strontium cobalt tungstate (Sr₂CoWO₆) in Fm-3m, biaxial ε∥ = +1.6%, (001) plane; WC; magnetic moment per atom 0.30 μ_B/atom